ClHMnO [Cmc2₁, orthorhombic], substitutional Al impurity at the Mn site, 1 in every 8 substituted; r2SCAN+rVV10 (remark: doubtful: it includes the strain energy of another functional's geometry); substitution energy 0.5 eV
2H-niobium disulphide [P6₃/mmc, hexagonal], substitutional Pd impurity at the Nb site, 1 in every 8 substituted; vdW-DF-cx; substitution energy 3.0 eV
TaWV₂C₄ (tantalum tungsten vanadium carbide) [P2/m, monoclinic], substitutional Mo impurity at the W site, 1 in every 4 substituted; r2SCAN meta-GGA; substitution energy -0.2 eV
strontium orthovanadate (Sr₃V₂O₈) [R3̄m, rhombohedral], substitutional P impurity at the O site (5-fold site), 1 in every 32 substituted; r2SCAN meta-GGA; substitution energy 6.5 eV
ZrMoN₂ (zirconium molybdenum nitride) [Pnma, orthorhombic], substitutional C impurity at the N site (next to 3 Mo and 3 Zr), 1 in every 16 substituted; r2SCAN meta-GGA; substitution energy 1.0 eV
La₂CoPt₃Ge₄ (lanthanum cobalt platinum germanide) [C222, orthorhombic], substitutional Au impurity at the Pt site (4-fold site), 1 in every 9 substituted; HSE06 hybrid DFT (remark: doubtful: it includes the strain energy of another functional's geometry); substitution energy 1.0 eV
CaIrFeGe₂ (calcium iridium iron germanide) [I4̄m2, tetragonal], substitutional Ba impurity at the Ca site, 1 in every 5 substituted; DFT (PBEsol) (remark: doubtful); substitution energy 0.8 eV
trinickel silicide (Ni₃Si) [Pm3̄m, cubic], substitutional Na impurity at the Si site, 1 in every 8 substituted; r2SCAN-L (remark: doubtful: it includes the strain energy of another functional's geometry); substitution energy 3.4 eV
AlC₂Nb₄P [P6̄m2, hexagonal], substitutional Ge impurity at the Al site, 1 in every 4 substituted; DFT (PBEsol); substitution energy -0.1 eV
delafossite AgInO2 [R-3m], Mn substituting for In, 1 in 7; DFT (PBEsol); substitution energy 0.2 eV
stannite-type copper cobalt tin selenide, substitutional Bi impurity at the Sn site, 1 in every 4 substituted; N12; substitution energy 0.7 eV
SrAu3Si2 [P-1], Sn substituting for Si (6-fold site), 1 in 8; HSE06 hybrid DFT; substitution energy -0.3 eV
La₆S₂SbTe₃ [C2/m, monoclinic], substitutional Se impurity at the S site, 1 in every 6 substituted; r2SCAN meta-GGA; substitution energy 0.3 eV
AgAlTe2 [I-42d], W substituting for Ag, 1 in 8; r2SCAN+D3(BJ) (remark: doubtful: a missing or small moment may come from starting with too little spin, or none); substitution energy 5.1 eV
Ta₈Nb₂C₅ (tantalum niobium carbide) [P1̄, triclinic], substitutional Mn impurity at the Ta site (site 1 of 4), 1 in every 16 substituted; DFT (PBEsol); substitution energy 1.6 eV
Rb2NiF5 [P4/mmm], Ba substituting for Rb, 1 in 8; r2SCAN+rVV10; substitution energy -4.1 eV